{"compound": "orthorhombic GdTaO₄", "space_group": "Cmc2₁", "method": "r²SCAN", "elastic tensor component C44 [GPa]": 72.4, "elastic tensor component C55 [GPa]": 84.4, "elastic tensor component C66 [GPa]": 57.4}
{"compound": "orthorhombic Na₂MgGaF₇", "space_group": "Imma", "method": "HSE06", "calculated min. direct gap [eV]": 8.49, "calculated fundamental gap including spin–orbit effects [eV]": 8.33}
{"compound": "cubic HfIrPdGa", "space_group": "F-43m", "method": "r²SCAN", "avg. Bader charge (Hf) [e]": 1.81, "avg. Bader charge (Ir) [e]": -1.55, "avg. Bader charge (Pd) [e]": -0.70, "avg. Bader charge (Ga) [e]": 0.44}
{"compound": "tetragonal ordered ScMg₀.₇₅Zn₀.₂₅", "space_group": "P4/mmm", "method": "r²SCAN", "density of states at the Fermi level [per eV per atom]": 0.83}